Calculated properties

Task: estimate the DFT (r2SCAN) result for the strontium cobalt phosphide Sr5CoP4 (P1, No. 1) (remark: the magnetic order is undecided).
Answer: largest site-resolved magnetic moment 0.79 μ_B, magnetization 0.03 T, magnitude of the spin polarisation of the Fermi-level density of states 40 % and magnetic energy difference ΔE = E_other − EFM (lowest-energy other order) 0.0 meV per magnetic atom

Q: What does DFT (r2SCAN) give for the hafnium zirconium nitride HfZr2N4 (Cmc2_1, No. 36)?
A: The E_f is -1.81 eV/atom.

Task: estimate the r2SCAN+rVV10 result for ScAsS3 (P-1, No. 2) (spin-restricted).
Answer: E_f -1.08 eV/atom

Q: What does DFT (r2SCAN) give for the (0001) face of intermetallic Fe8Al (R-3, No. 148)?
A: The surface energy γ is 2.67 J/m^2.

Q: What does DFT (r2SCAN) give for keutschite (AgCu2AsS4)?
A: The E_f is -0.24 eV/atom.

Q: What does r2SCAN, harmonic give for BaPoO3 (Imma)?
A: The softest optical mode frequency at the Γ point (r2SCAN, negative for an unstable mode) is -209 1/cm, the r2SCAN wavenumber of the highest optical mode at Γ excluding the non-analytical term is 605 1/cm, the r2SCAN minimum phonon frequency ω_min over cell-doubling modes (< 0 if imaginary) is -199 1/cm, the r2SCAN most negative phonon frequency (0 if no imaginary modes) is -209 1/cm and the maximum phonon wavenumber at the r2SCAN level is 660 1/cm.

Task: estimate the r2SCAN+U result for Fe3O4 (ferroferric oxide) (Ama2, No. 40).
Answer: volumetric mass density 5.04 g/cm^3 and energy above the lowest-energy combination of other phases 39 meV per atom
Experimentally, Fe3O4 (magnetite, Fd-3m) has a density of 5.2 g/cm³ (synthetic).

Task: estimate the DFT (r2SCAN) result for intermetallic ZrW (P321, No. 150).
Answer: total magnetic moment per atom 0.00 Bohr magnetons per atom

Q: What does DFT (r2SCAN) give for intermetallic Mn3FeAl11 (P1, No. 1) (spin-restricted)?
A: The volumetric mass density is 4.22 g/cm^3 and the E_coh per atom is 3.78 eV/atom.

Q: What does DFT (r2SCAN) give for the calcium scandium oxide Ca2Sc2O5 (C2/m, No. 12)?
A: The volumetric mass density is 3.44 g/cm^3 and the E_coh per atom is 6.48 eV/atom.

Task: estimate the DFT (r2SCAN) result for the bismuth ruthenium technetium oxide BiRuTcO6 (R3, No. 146).
Answer: cell volume per atom 12.6 Å³ per atom

Q: What does DFT (r2SCAN) give for the lanthanum tungsten oxide La2WO5 (Pmmm, No. 47)?
A: The E_f is -3.15 eV/atom.